Calculations on Rh(CH2CHCHCH2) on the (100) surface of rhodium with RPBE//rev-vdW-DF2 (remark: the same calculation in rev-vdW-DF2 missed its lab check) yield a formation energy (against Rh(s), CH4(g) and H2(g)) of 4.38 eV.
With HSE, we obtain for self-trapped holes (a peroxide at charge +2) in amorphous In-Ga-Zn oxide (In:Ga:Zn = 2:3:1) (around an O site at the top of the valence band (atoms within a few Å), original neighbours Ga 1.90 Å, Zn 1.96 Å, In 2.09 Å, Fermi energy at the conduction-band minimum, against the pristine film) (remark: a learned potential made the glass; not checked against measurements, and a related check on crystals missed; one site in one model) a formation energy (charge +2) of 3.14 eV.
With optB88-vdW//rev-vdW-DF2, we obtain for CH2OH on chd-precovered Ru(10-15) (1.2 chd/nm²) (1.69 nm² cell, chd: 1,3-cyclohexadiene) (remark: the same calculation in rev-vdW-DF2 missed its lab check on clean surfaces) a formation energy (against CH4(g), H2O(g) and H2(g)) of 0.64 eV.
With HISS, we obtain for an O vacancy in the near-interface region of the SiO2/4H-SiC stack with polar interfaces, model 3 (0.8 Å into the amorphous SiO2 from interface 1, the Si face, (0001), of 4H-SiC against SiO2, at a site bonded to 2 Si, Fermi level at the VBM of 4H-SiC, against O2 molecules) (remark: one site in one model; the carrier is trapped on other atoms nearby; not checked against measurements) a formation energy (charge -1) of 8.75 eV.